crystal & symmetry & case & functional & result \\
\hline
Cu2UO4 & C2/m & - & r²SCAN+rVV10 & crystallographic density Dx 8.36 g cm⁻³; cohesive energy 5.70 eV atom⁻¹ \\
cubanite (CuFe2S3) & Pnma & element: Fe & r²SCAN+U+V & mean Hubbard parameter U from r2SCAN linear-response calculations 5.74 eV; average metal–ligand intersite Hubbard V from linear response (r2SCAN) 0.51 eV \\
RbBaGdH6 & P-62c & - & r²SCAN & atomic volume 15.4 Å³/atom \\
FeScF6 & R-3 & - & r²SCAN & crystallographic density Dx 3.19 g cm⁻³; decomposition energy ΔEd (compound minus competing phases) 13 meV/atom; cohesive energy 5.17 eV atom⁻¹ \\